| Compound | Space group | System | Functional | Remark | Result |
|---|---|---|---|---|---|
| TiSi2 | Fddd | P migration by the interstitial mechanism, at rest P takes a site of Si and pushes that atom out, with a the shortest axis and c the longest, in the fastest direction, along [100], under 1 bar of P2, as if the solution stayed dilute and no compound formed | r²SCAN + harmonic transition-state theory | not checked against measurements; a lower, broken-up form of the interstitial isn't counted; one saddle of the network is mostly a move of host atoms, with an assumed prefactor; an unconverged hop may be higher | log10 of the permeability in atoms/(m s) (100 °C) -3.1; log10 of the permeability in atoms/(m s) (400 °C) 5.7; log10 of the permeability in atoms/(m s) (800 °C) 9.8 |
| NiAl intermetallic | Pm-3m | phosphorus diffusing interstitially, at 1 bar P2, assuming a dilute solution and no compound formation | PBEsol + harmonic transition-state theory on rescaled r²SCAN geometries and vibrations | not checked against measurements | log10 of the permeability in atoms/(m s) (100 °C) -21.9; log10 of the permeability in atoms/(m s) (400 °C) -4.2; log10 of the permeability in atoms/(m s) (800 °C) 3.9 |
| Ir | Fm-3m | nitrogen diffusing interstitially, NH3/H2 atmosphere at 1 bar per gas, treated as a dilute solid solution with no compound precipitation | PBEsol + harmonic transition-state theory on rescaled r²SCAN geometries and vibrations | the same calculation in r2SCAN missed its lab check on diffusivities | log10 of the permeability in atoms/(m s) (100 °C) -56.3; log10 of the permeability in atoms/(m s) (400 °C) -20.6; log10 of the permeability in atoms/(m s) (800 °C) -3.8 |
| Pd | Fm-3m | chlorine diffusing interstitially, HCl/H2 atmosphere at 1 bar per gas, treated as a dilute solid solution with no compound precipitation | RPBE + harmonic transition-state theory on rescaled r²SCAN geometries and vibrations | not checked against measurements; run without spin, though r2SCAN would give the crystal moments | log10 of the permeability in atoms/(m s) (100 °C) -44.9; log10 of the permeability in atoms/(m s) (400 °C) -17.2; log10 of the permeability in atoms/(m s) (800 °C) -4.3 |
| OsAl intermetallic | Pm-3m | fluorine diffusing interstitially, HF/H2 atmosphere at 1 bar per gas, treated as a dilute solid solution with no compound precipitation | r²SCAN+rVV10 + harmonic transition-state theory on rescaled r²SCAN geometries and vibrations | not checked against measurements | log10 of the permeability in atoms/(m s) (100 °C) -40.2; log10 of the permeability in atoms/(m s) (400 °C) -14.3; log10 of the permeability in atoms/(m s) (800 °C) -2.2 |
| NbAl3 intermetallic | I4/mmm | fluorine diffusing interstitially, fastest direction, in the (001) plane, at 1 bar F2, assuming a dilute solution and no compound formation | RPBE + harmonic transition-state theory on rescaled r²SCAN geometries and vibrations | not checked against measurements; a lower path may have been missed; the barrier differs much at the rougher settings that chose the path; beyond the dilute limit, so only a formal value | log10 of the permeability in atoms/(m s) (100 °C) 16.3 |
| CuAl2 intermetallic | I4/mcm | nitrogen diffusing interstitially, parallel to [001], where diffusion is fastest, NH3 and H2 partial pressures of 1 bar each, dilute-solution approximation, ignoring compound formation | r²SCAN+rVV10 + harmonic transition-state theory on rescaled r²SCAN geometries and vibrations | not checked against measurements; beyond the dilute limit, so only a formal value | log10 of the permeability in atoms/(m s) (100 °C) 11.8; log10 of the permeability in atoms/(m s) (400 °C) 17.2; log10 of the permeability in atoms/(m s) (800 °C) 19.8 |
| Pt | Fm-3m | B migration by the interstitial mechanism, under 1 bar each of B2H6 and H2, as if the solution stayed dilute and no compound formed | PBEsol + harmonic transition-state theory on rescaled r²SCAN geometries and vibrations | the same calculation in r2SCAN missed its lab check on diffusivities; run without spin, though r2SCAN would give the crystal moments; beyond the dilute limit, so only a formal value | log10 of the permeability in atoms/(m s) (100 °C) 14.2; log10 of the permeability in atoms/(m s) (400 °C) 20.2; log10 of the permeability in atoms/(m s) (800 °C) 23.2 |
| Al3Sc intermetallic | Pm-3m | hydrogen diffusing interstitially, without tunneling correction, p(H2) = 1 bar, dilute limit assumed, compound formation ignored | r²SCAN + harmonic transition-state theory | not checked against measurements | log10 of the permeability in atoms/(m s) (100 °C) 7.5; log10 of the permeability in atoms/(m s) (400 °C) 12.7; log10 of the permeability in atoms/(m s) (800 °C) 15.2 |
| IrAl intermetallic | Pm-3m | hydrogen diffusing interstitially, without tunneling correction, p(H2) = 1 bar, dilute limit assumed, compound formation ignored | PBEsol + harmonic transition-state theory on rescaled r²SCAN geometries and vibrations | not checked against measurements; the real crystal is probably full of vacancies, unlike this ideal one | log10 of the permeability in atoms/(m s) (100 °C) -8.3; log10 of the permeability in atoms/(m s) (400 °C) 4.1; log10 of the permeability in atoms/(m s) (800 °C) 9.8 |
| RhSi (rhodium silicide) | Pnma | boron diffusing interstitially, parallel to [100], where diffusion is fastest, B2H6 and H2 partial pressures of 1 bar each, dilute-solution approximation, ignoring compound formation | r²SCAN+rVV10 + harmonic transition-state theory on rescaled r²SCAN geometries and vibrations | not checked against measurements | log10 of the permeability in atoms/(m s) (100 °C) -1.7; log10 of the permeability in atoms/(m s) (400 °C) 11.4 |
| Ni | Fm-3m | H migration by the interstitial mechanism, ferromagnetic, no tunneling, under 1 bar of H2, as if the solution stayed dilute and no compound formed | PBEsol + harmonic transition-state theory on rescaled RPBE geometries and vibrations | the same calculation in RPBE missed its lab check on activation energies | log10 of the permeability in atoms/(m s) (400 °C) 16.4; log10 of the permeability in atoms/(m s) (800 °C) 17.6 |
| Mo | Im-3m | argon diffusing interstitially, p(Ar) = 1 bar, dilute-solution approximation, compound formation neglected | RPBE + harmonic transition-state theory on rescaled r²SCAN geometries and vibrations | not checked against measurements | log10 of the permeability in atoms/(m s) (100 °C) -161.6; log10 of the permeability in atoms/(m s) (400 °C) -82.9; log10 of the permeability in atoms/(m s) (800 °C) -46.3 |
| Rh | Fm-3m | chlorine diffusing interstitially, HCl/H2 atmosphere at 1 bar per gas, treated as a dilute solid solution with no compound precipitation | r²SCAN + harmonic transition-state theory | not checked against measurements; the small cell strains the interstitial, raising its energy; the small cell strains the saddle, raising its energy | log10 of the permeability in atoms/(m s) (100 °C) -85.3; log10 of the permeability in atoms/(m s) (400 °C) -39.7; log10 of the permeability in atoms/(m s) (800 °C) -18.4 |
| Hf | P63/mmc | oxygen diffusing interstitially, along the fastest axis, almost isotropic, O2 pressure of 1 bar, dilute-solution approximation, compound formation neglected | r²SCAN+rVV10 + harmonic transition-state theory on rescaled r²SCAN geometries and vibrations | the same calculation in r2SCAN missed its lab check on diffusivities; beyond the dilute limit, so only a formal value | log10 of the permeability in atoms/(m s) (100 °C) 69.5; log10 of the permeability in atoms/(m s) (400 °C) 46.5; log10 of the permeability in atoms/(m s) (800 °C) 35.9 |
| TiAl intermetallic | P4/mmm | fluorine diffusing interstitially, parallel to [001], where diffusion is fastest, HF and H2 partial pressures of 1 bar each, dilute-solution approximation, ignoring compound formation | r²SCAN+rVV10 + harmonic transition-state theory on rescaled r²SCAN geometries and vibrations | not checked against measurements; run without spin, though r2SCAN would give the crystal moments | log10 of the permeability in atoms/(m s) (100 °C) 0.2; log10 of the permeability in atoms/(m s) (400 °C) 8.2; log10 of the permeability in atoms/(m s) (800 °C) 12.0 |